Relaxed structures from a DFT study of these cases, among others:
- the reaction 1/2 S2(g) → S(surface) on initially bare Rh(100), after adsorbing 0.9 S per nm²
- the reaction S(g) → S(surface) on initially bare Rh(100), after adsorbing 0.9 S per nm²
- the reaction H2S(g) → S(surface) + H2(g) on initially bare Rh(100), after adsorbing 0.9 S per nm²
- the removal of one surface atom as Rh(g) on initially bare Rh(100), after adsorbing 0.9 S per nm²
- the removal of one surface atom as Rh(g) on bare Rh(100)
- the reaction 1/2 S2(g) → S(surface) on initially bare Rh(100), after adsorbing 3.5 S per nm²
- the reaction S(g) → S(surface) on initially bare Rh(100), after adsorbing 3.5 S per nm²
- the reaction H2S(g) → S(surface) + H2(g) on initially bare Rh(100), after adsorbing 3.5 S per nm²

They can include metastable forms and reference structures, such as a clean host or a free molecule. Learned potentials proposed many of the starting structures, and made any amorphous part.

The surface at one coverage (Rh80S), relaxed in r2SCAN+rVV10 with the first 32 atoms held:
81
Lattice="10.7142 0 0 0 10.7142 0 0 0 27" pbc="T T F"
Rh 1.339 1.339 2
Rh 4.018 1.339 2
Rh 6.696 1.339 2
Rh 9.375 1.339 2
Rh 1.339 4.018 2
Rh 4.018 4.018 2
Rh 6.696 4.018 2
Rh 9.375 4.018 2
Rh 1.339 6.696 2
Rh 4.018 6.696 2
Rh 6.696 6.696 2
Rh 9.375 6.696 2
Rh 1.339 9.375 2
Rh 4.018 9.375 2
Rh 6.696 9.375 2
Rh 9.375 9.375 2
Rh 0 0 3.894
Rh 2.679 0 3.894
Rh 5.357 0 3.894
Rh 8.036 0 3.894
Rh 0 2.679 3.894
Rh 2.679 2.679 3.894
Rh 5.357 2.679 3.894
Rh 8.036 2.679 3.894
Rh 0 5.357 3.894
Rh 2.679 5.357 3.894
Rh 5.357 5.357 3.894
Rh 8.036 5.357 3.894
Rh 0 8.036 3.894
Rh 2.679 8.036 3.894
Rh 5.357 8.036 3.894
Rh 8.036 8.036 3.894
Rh 1.334 1.344 5.776
Rh 4.019 1.337 5.787
Rh 6.696 1.337 5.788
Rh 9.38 1.344 5.776
Rh 1.334 4.012 5.776
Rh 4.019 4.018 5.787
Rh 6.696 4.019 5.787
Rh 9.38 4.012 5.777
Rh 1.341 6.697 5.787
Rh 4.02 6.698 5.793
Rh 6.695 6.698 5.793
Rh 9.374 6.697 5.787
Rh 1.341 9.374 5.787
Rh 4.02 9.373 5.793
Rh 6.695 9.373 5.793
Rh 9.374 9.374 5.787
Rh 0 0.004 7.69
Rh 2.676 0.002 7.687
Rh 5.357 0.003 7.7
Rh 8.038 0.002 7.687
Rh 0 2.678 7.692
Rh 2.675 2.678 7.69
Rh 5.357 2.678 7.699
Rh 8.039 2.678 7.691
Rh 0 5.353 7.69
Rh 2.676 5.354 7.687
Rh 5.357 5.352 7.698
Rh 8.038 5.355 7.687
Rh 0 8.035 7.699
Rh 2.675 8.036 7.699
Rh 5.358 8.035 7.686
Rh 8.04 8.036 7.699
Rh 1.34 1.339 9.505
Rh 4.01 1.349 9.503
Rh 6.704 1.349 9.503
Rh 9.374 1.339 9.505
Rh 1.34 4.019 9.505
Rh 4.01 4.008 9.504
Rh 6.704 4.008 9.503
Rh 9.375 4.019 9.505
Rh 1.33 6.689 9.503
Rh 9.385 6.689 9.503
Rh 1.33 9.383 9.503
Rh 9.385 9.383 9.503
Rh 3.997 6.675 9.568
Rh 6.718 6.675 9.568
Rh 3.996 9.397 9.571
Rh 6.719 9.397 9.568
S 5.357 8.036 10.868

The surface at one coverage (Rh80S4), relaxed in r2SCAN+rVV10 with the first 32 atoms held:
84
Lattice="10.7142 0 0 0 10.7142 0 0 0 27" pbc="T T F"
Rh 1.339 1.339 2
Rh 4.018 1.339 2
Rh 6.696 1.339 2
Rh 9.375 1.339 2
Rh 1.339 4.018 2
Rh 4.018 4.018 2
Rh 6.696 4.018 2
Rh 9.375 4.018 2
Rh 1.339 6.696 2
Rh 4.018 6.696 2
Rh 6.696 6.696 2
Rh 9.375 6.696 2
Rh 1.339 9.375 2
Rh 4.018 9.375 2
Rh 6.696 9.375 2
Rh 9.375 9.375 2
Rh 0 0 3.894
Rh 2.679 0 3.894
Rh 5.357 0 3.894
Rh 8.036 0 3.894
Rh 0 2.679 3.894
Rh 2.679 2.679 3.894
Rh 5.357 2.679 3.894
Rh 8.036 2.679 3.894
Rh 0 5.357 3.894
Rh 2.679 5.357 3.894
Rh 5.357 5.357 3.894
Rh 8.036 5.357 3.894
Rh 0 8.036 3.894
Rh 2.679 8.036 3.894
Rh 5.357 8.036 3.894
Rh 8.036 8.036 3.894
Rh 1.335 1.334 5.787
Rh 4.022 1.334 5.787
Rh 6.692 1.334 5.787
Rh 9.379 1.334 5.787
Rh 1.344 4.023 5.787
Rh 4.013 4.023 5.787
Rh 6.701 4.023 5.787
Rh 9.37 4.023 5.787
Rh 1.344 6.691 5.787
Rh 4.013 6.691 5.787
Rh 6.701 6.691 5.787
Rh 9.37 6.691 5.787
Rh 1.335 9.38 5.787
Rh 4.022 9.38 5.787
Rh 6.692 9.38 5.787
Rh 9.379 9.38 5.787
Rh 0 0 7.698
Rh 2.679 0 7.68
Rh 5.357 0 7.698
Rh 8.036 0 7.68
Rh 0 2.677 7.685
Rh 2.679 2.681 7.685
Rh 5.357 2.677 7.685
Rh 8.036 2.681 7.685
Rh 0 5.357 7.68
Rh 2.679 5.357 7.698
Rh 5.357 5.357 7.68
Rh 8.036 5.357 7.698
Rh 0 8.038 7.685
Rh 2.679 8.034 7.685
Rh 5.357 8.038 7.685
Rh 8.036 8.034 7.685
Rh 1.335 1.356 9.555
Rh 4.022 1.356 9.555
Rh 6.692 1.356 9.555
Rh 9.38 1.356 9.555
Rh 1.344 4.001 9.555
Rh 4.013 4.001 9.555
Rh 6.701 4.001 9.555
Rh 9.37 4.001 9.555
Rh 1.344 6.713 9.555
Rh 4.013 6.713 9.555
Rh 6.701 6.713 9.555
Rh 9.37 6.713 9.555
Rh 1.335 9.359 9.555
Rh 4.022 9.359 9.555
Rh 6.692 9.359 9.555
Rh 9.38 9.359 9.555
S 2.679 0 10.878
S 8.036 0 10.878
S 0 5.357 10.878
S 5.357 5.357 10.878

The surface at one coverage (Rh80S4), relaxed in r2SCAN+rVV10 with the first 32 atoms held:
84
Lattice="10.7142 0 0 0 10.7142 0 0 0 27" pbc="T T F"
Rh 1.339 1.339 2
Rh 4.018 1.339 2
Rh 6.696 1.339 2
Rh 9.375 1.339 2
Rh 1.339 4.018 2
Rh 4.018 4.018 2
Rh 6.696 4.018 2
Rh 9.375 4.018 2
Rh 1.339 6.696 2
Rh 4.018 6.696 2
Rh 6.696 6.696 2
Rh 9.375 6.696 2
Rh 1.339 9.375 2
Rh 4.018 9.375 2
Rh 6.696 9.375 2
Rh 9.375 9.375 2
Rh 0 0 3.894
Rh 2.679 0 3.894
Rh 5.357 0 3.894
Rh 8.036 0 3.894
Rh 0 2.679 3.894
Rh 2.679 2.679 3.894
Rh 5.357 2.679 3.894
Rh 8.036 2.679 3.894
Rh 0 5.357 3.894
Rh 2.679 5.357 3.894
Rh 5.357 5.357 3.894
Rh 8.036 5.357 3.894
Rh 0 8.036 3.894
Rh 2.679 8.036 3.894
Rh 5.357 8.036 3.894
Rh 8.036 8.036 3.894
Rh 1.334 1.345 5.787
Rh 4.024 1.345 5.787
Rh 6.691 1.345 5.787
Rh 9.381 1.345 5.787
Rh 1.333 4.012 5.787
Rh 4.024 4.012 5.787
Rh 6.691 4.012 5.787
Rh 9.381 4.012 5.787
Rh 1.334 6.702 5.787
Rh 4.024 6.702 5.787
Rh 6.691 6.702 5.787
Rh 9.381 6.702 5.787
Rh 1.333 9.369 5.787
Rh 4.024 9.369 5.787
Rh 6.691 9.369 5.787
Rh 9.381 9.369 5.787
Rh 0 0 7.696
Rh 2.679 0 7.668
Rh 5.357 0 7.696
Rh 8.036 0 7.668
Rh 0 2.679 7.681
Rh 2.679 2.679 7.696
Rh 5.357 2.679 7.681
Rh 8.036 2.679 7.696
Rh 0 5.357 7.696
Rh 2.679 5.357 7.668
Rh 5.357 5.357 7.696
Rh 8.036 5.357 7.668
Rh 0 8.036 7.681
Rh 2.679 8.036 7.696
Rh 5.357 8.036 7.681
Rh 8.036 8.036 7.696
Rh 1.356 1.323 9.555
Rh 4.001 1.323 9.555
Rh 6.713 1.323 9.555
Rh 9.359 1.323 9.555
Rh 1.356 4.034 9.555
Rh 4.001 4.034 9.555
Rh 6.713 4.034 9.555
Rh 9.359 4.034 9.556
Rh 1.356 6.68 9.555
Rh 4.001 6.68 9.555
Rh 6.713 6.68 9.555
Rh 9.359 6.68 9.555
Rh 1.356 9.391 9.555
Rh 4.001 9.391 9.556
Rh 6.713 9.391 9.556
Rh 9.359 9.391 9.556
S 0 2.678 10.867
S 5.357 2.679 10.867
S 0 8.036 10.867
S 5.357 8.036 10.867

The surface at one coverage (Rh80S8, net moment 13.3 μB), relaxed in r2SCAN+rVV10 with the first 32 atoms held:
88
Lattice="10.7142 0 0 0 10.7142 0 0 0 27" pbc="T T F"
Rh 1.339 1.339 2
Rh 4.018 1.339 2
Rh 6.696 1.339 2
Rh 9.375 1.339 2
Rh 1.339 4.018 2
Rh 4.018 4.018 2
Rh 6.696 4.018 2
Rh 9.375 4.018 2
Rh 1.339 6.696 2
Rh 4.018 6.696 2
Rh 6.696 6.696 2
Rh 9.375 6.696 2
Rh 1.339 9.375 2
Rh 4.018 9.375 2
Rh 6.696 9.375 2
Rh 9.375 9.375 2
Rh 0 0 3.894
Rh 2.679 0 3.894
Rh 5.357 0 3.894
Rh 8.036 0 3.894
Rh 0 2.679 3.894
Rh 2.679 2.679 3.894
Rh 5.357 2.679 3.894
Rh 8.036 2.679 3.894
Rh 0 5.357 3.894
Rh 2.679 5.357 3.894
Rh 5.357 5.357 3.894
Rh 8.036 5.357 3.894
Rh 0 8.036 3.894
Rh 2.679 8.036 3.894
Rh 5.357 8.036 3.894
Rh 8.036 8.036 3.894
Rh 1.339 1.339 5.785
Rh 4.018 1.339 5.785
Rh 6.696 1.339 5.785
Rh 9.375 1.339 5.785
Rh 1.339 4.018 5.785
Rh 4.018 4.018 5.785
Rh 6.696 4.018 5.785
Rh 9.375 4.018 5.785
Rh 1.339 6.696 5.785
Rh 4.018 6.696 5.785
Rh 6.696 6.696 5.785
Rh 9.375 6.696 5.785
Rh 1.339 9.375 5.785
Rh 4.018 9.375 5.785
Rh 6.696 9.375 5.785
Rh 9.375 9.375 5.785
Rh 0 0 7.684
Rh 2.679 0 7.658
Rh 5.357 0 7.684
Rh 8.036 0 7.658
Rh 0 2.679 7.658
Rh 2.679 2.679 7.684
Rh 5.357 2.679 7.658
Rh 8.036 2.679 7.684
Rh 0 5.357 7.684
Rh 2.679 5.357 7.658
Rh 5.357 5.357 7.684
Rh 8.036 5.357 7.658
Rh 0 8.036 7.658
Rh 2.679 8.036 7.684
Rh 5.357 8.036 7.658
Rh 8.036 8.036 7.684
Rh 1.339 1.339 9.606
Rh 4.018 1.339 9.606
Rh 6.696 1.339 9.606
Rh 9.375 1.339 9.606
Rh 1.339 4.018 9.606
Rh 4.018 4.018 9.606
Rh 6.696 4.018 9.606
Rh 9.375 4.018 9.606
Rh 1.339 6.696 9.606
Rh 4.018 6.696 9.606
Rh 6.696 6.696 9.606
Rh 9.375 6.696 9.606
Rh 1.339 9.375 9.606
Rh 4.018 9.375 9.606
Rh 6.696 9.375 9.606
Rh 9.375 9.375 9.606
S 2.678 0 10.941
S 8.035 0 10.941
S 0 2.679 10.941
S 5.357 2.678 10.941
S 2.678 5.357 10.941
S 8.035 5.357 10.941
S 0 8.036 10.941
S 5.357 8.036 10.941

The surface at one coverage (Rh80S12, net moment 8.8 μB), relaxed in r2SCAN+rVV10 with the first 32 atoms held:
92
Lattice="10.7142 0 0 0 10.7142 0 0 0 27" pbc="T T F"
Rh 1.339 1.339 2
Rh 4.018 1.339 2
Rh 6.696 1.339 2
Rh 9.375 1.339 2
Rh 1.339 4.018 2
Rh 4.018 4.018 2
Rh 6.696 4.018 2
Rh 9.375 4.018 2
Rh 1.339 6.696 2
Rh 4.018 6.696 2
Rh 6.696 6.696 2
Rh 9.375 6.696 2
Rh 1.339 9.375 2
Rh 4.018 9.375 2
Rh 6.696 9.375 2
Rh 9.375 9.375 2
Rh 0 0 3.894
Rh 2.679 0 3.894
Rh 5.357 0 3.894
Rh 8.036 0 3.894
Rh 0 2.679 3.894
Rh 2.679 2.679 3.894
Rh 5.357 2.679 3.894
Rh 8.036 2.679 3.894
Rh 0 5.357 3.894
Rh 2.679 5.357 3.894
Rh 5.357 5.357 3.894
Rh 8.036 5.357 3.894
Rh 0 8.036 3.894
Rh 2.679 8.036 3.894
Rh 5.357 8.036 3.894
Rh 8.036 8.036 3.894
Rh 4.013 1.335 5.75
Rh 1.302 9.338 5.746
Rh 1.319 1.345 5.768
Rh 6.701 1.347 5.752
Rh 9.392 1.349 5.782
Rh 1.337 4.005 5.789
Rh 4.025 4.023 5.752
Rh 6.718 4.039 5.767
Rh 9.378 4.022 5.792
Rh 1.329 6.707 5.757
Rh 4.028 6.713 5.782
Rh 6.7 6.7 5.792
Rh 9.378 6.7 5.79
Rh 4.024 9.355 5.768
Rh 6.683 9.373 5.79
Rh 9.386 9.364 5.757
Rh 2.593 10.628 7.575
Rh 10.695 0.017 7.692
Rh 0.019 2.682 7.725
Rh 5.403 2.725 7.727
Rh 8.072 2.729 7.731
Rh 0.024 5.353 7.664
Rh 2.657 5.383 7.656
Rh 5.408 5.393 7.731
Rh 8.052 5.374 7.71
Rh 0.01 8.045 7.683
Rh 2.695 8.017 7.692
Rh 5.361 8.054 7.725
Rh 8.032 8.06 7.664
Rh 8.062 10.692 7.656
Rh 5.32 0.018 7.762
Rh 2.697 2.642 7.762
S 6.824 1.316 8.937
S 3.994 4.145 8.937
S 3.668 0.99 9.088
Rh 9.45 4.057 9.642
Rh 1.343 6.715 9.619
Rh 9.396 6.718 9.595
Rh 6.736 6.771 9.642
Rh 1.324 9.359 9.634
Rh 9.393 9.378 9.619
Rh 1.33 1.328 9.811
Rh 9.29 1.358 9.811
Rh 1.374 4.052 9.758
Rh 4.036 6.611 9.811
Rh 4.007 9.366 9.811
Rh 6.731 9.409 9.758
Rh 6.781 4.102 9.87
S 0.01 5.454 10.998
S 2.632 7.989 11.031
S 8.133 8.045 10.998
S 10.668 10.667 11.031
Rh 6.499 1.558 11.112
Rh 4.237 3.821 11.112
Rh 3.844 1.165 11.273
S 8.326 2.949 11.284
S 5.628 5.647 11.284
S 2.11 2.771 11.521
S 5.449 10.146 11.521
S 5.074 2.395 12.785

The surface at one coverage (Rh80S12, net moment 8.9 μB), relaxed in r2SCAN+rVV10 with the first 32 atoms held:
92
Lattice="10.7142 0 0 0 10.7142 0 0 0 27" pbc="T T F"
Rh 1.339 1.339 2
Rh 4.018 1.339 2
Rh 6.696 1.339 2
Rh 9.375 1.339 2
Rh 1.339 4.018 2
Rh 4.018 4.018 2
Rh 6.696 4.018 2
Rh 9.375 4.018 2
Rh 1.339 6.696 2
Rh 4.018 6.696 2
Rh 6.696 6.696 2
Rh 9.375 6.696 2
Rh 1.339 9.375 2
Rh 4.018 9.375 2
Rh 6.696 9.375 2
Rh 9.375 9.375 2
Rh 0 0 3.894
Rh 2.679 0 3.894
Rh 5.357 0 3.894
Rh 8.036 0 3.894
Rh 0 2.679 3.894
Rh 2.679 2.679 3.894
Rh 5.357 2.679 3.894
Rh 8.036 2.679 3.894
Rh 0 5.357 3.894
Rh 2.679 5.357 3.894
Rh 5.357 5.357 3.894
Rh 8.036 5.357 3.894
Rh 0 8.036 3.894
Rh 2.679 8.036 3.894
Rh 5.357 8.036 3.894
Rh 8.036 8.036 3.894
Rh 1.303 9.338 5.748
Rh 1.32 1.345 5.769
Rh 4.013 1.335 5.75
Rh 6.701 1.347 5.753
Rh 9.392 1.35 5.783
Rh 1.337 4.005 5.791
Rh 4.026 4.023 5.753
Rh 6.717 4.039 5.77
Rh 9.378 4.022 5.793
Rh 1.329 6.707 5.756
Rh 4.028 6.714 5.783
Rh 6.7 6.7 5.793
Rh 9.378 6.7 5.792
Rh 4.024 9.355 5.769
Rh 6.683 9.372 5.791
Rh 9.386 9.364 5.756
Rh 2.592 10.627 7.577
Rh 10.695 0.017 7.69
Rh 0.019 2.682 7.726
Rh 5.402 2.723 7.732
Rh 8.071 2.728 7.73
Rh 0.025 5.353 7.664
Rh 2.656 5.385 7.654
Rh 5.407 5.392 7.73
Rh 8.052 5.374 7.71
Rh 0.01 8.046 7.684
Rh 2.696 8.017 7.69
Rh 5.361 8.054 7.726
Rh 8.031 8.06 7.664
Rh 8.064 10.691 7.654
Rh 5.321 0.018 7.76
Rh 2.696 2.643 7.76
S 6.827 1.312 8.938
S 3.991 4.148 8.938
S 3.671 0.992 9.086
Rh 9.451 4.056 9.64
Rh 1.341 6.716 9.619
Rh 9.396 6.717 9.596
Rh 6.735 6.772 9.64
Rh 1.325 9.36 9.636
Rh 9.394 9.377 9.619
Rh 1.329 1.331 9.809
Rh 9.288 1.357 9.812
Rh 1.379 4.053 9.76
Rh 4.036 6.609 9.811
Rh 4.009 9.364 9.809
Rh 6.732 9.415 9.759
Rh 6.78 4.101 9.875
S 0.011 5.452 10.996
S 2.632 7.989 11.029
S 8.13 8.046 10.996
S 10.667 10.668 11.029
Rh 6.5 1.554 11.112
Rh 4.232 3.821 11.112
Rh 3.844 1.165 11.271
S 8.325 2.949 11.284
S 5.627 5.647 11.284
S 2.107 2.767 11.523
S 5.445 10.143 11.523
S 5.074 2.396 12.782

The surface at one coverage (Rh80S16, net moment 7.6 μB), relaxed in r2SCAN+rVV10 with the first 32 atoms held:
96
Lattice="10.7142 0 0 0 10.7142 0 0 0 27" pbc="T T F"
Rh 1.339 1.339 2
Rh 4.018 1.339 2
Rh 6.696 1.339 2
Rh 9.375 1.339 2
Rh 1.339 4.018 2
Rh 4.018 4.018 2
Rh 6.696 4.018 2
Rh 9.375 4.018 2
Rh 1.339 6.696 2
Rh 4.018 6.696 2
Rh 6.696 6.696 2
Rh 9.375 6.696 2
Rh 1.339 9.375 2
Rh 4.018 9.375 2
Rh 6.696 9.375 2
Rh 9.375 9.375 2
Rh 0 0 3.894
Rh 2.679 0 3.894
Rh 5.357 0 3.894
Rh 8.036 0 3.894
Rh 0 2.679 3.894
Rh 2.679 2.679 3.894
Rh 5.357 2.679 3.894
Rh 8.036 2.679 3.894
Rh 0 5.357 3.894
Rh 2.679 5.357 3.894
Rh 5.357 5.357 3.894
Rh 8.036 5.357 3.894
Rh 0 8.036 3.894
Rh 2.679 8.036 3.894
Rh 5.357 8.036 3.894
Rh 8.036 8.036 3.894
Rh 1.337 1.342 5.762
Rh 4.021 1.342 5.76
Rh 6.694 1.342 5.762
Rh 9.378 1.342 5.76
Rh 1.343 4.014 5.76
Rh 4.016 4.015 5.762
Rh 6.7 4.014 5.76
Rh 9.373 4.015 5.762
Rh 1.337 6.699 5.762
Rh 4.021 6.7 5.76
Rh 6.694 6.699 5.762
Rh 9.378 6.7 5.76
Rh 1.343 9.372 5.76
Rh 4.016 9.372 5.762
Rh 6.7 9.372 5.76
Rh 9.373 9.372 5.762
Rh 2.69 0.014 7.694
Rh 8.047 0.014 7.694
Rh 2.676 2.693 7.737
Rh 5.355 2.664 7.737
Rh 8.034 2.693 7.737
Rh 10.712 2.664 7.737
Rh 0.012 5.343 7.695
Rh 5.369 5.343 7.694
Rh 2.69 5.371 7.694
Rh 8.047 5.371 7.694
Rh 5.355 8.021 7.737
Rh 10.712 8.021 7.737
Rh 2.676 8.05 7.737
Rh 8.033 8.05 7.737
Rh 0.012 10.7 7.695
Rh 5.369 10.7 7.694
S 1.328 1.315 9.083
S 6.685 1.315 9.083
S 4.006 4.043 9.082
S 9.363 4.042 9.083
S 1.328 6.672 9.083
S 6.685 6.672 9.083
S 4.006 9.399 9.083
S 9.363 9.399 9.083
Rh 2.996 2.344 10.576
Rh 8.353 2.344 10.576
Rh 0.318 3.01 10.576
Rh 5.675 3.01 10.576
Rh 2.996 7.702 10.576
Rh 8.353 7.702 10.576
Rh 0.318 8.369 10.576
Rh 5.675 8.369 10.577
Rh 1.041 0.395 11.131
Rh 6.398 0.395 11.131
Rh 3.721 4.96 11.131
Rh 9.078 4.96 11.131
Rh 1.042 5.753 11.131
Rh 6.399 5.753 11.131
Rh 3.72 10.318 11.131
Rh 9.077 10.317 11.131
S 4.6 1.495 11.988
S 9.957 1.494 11.988
S 1.922 3.861 11.987
S 7.279 3.861 11.987
S 4.6 6.851 11.987
S 9.957 6.851 11.987
S 1.921 9.218 11.988
S 7.278 9.218 11.988
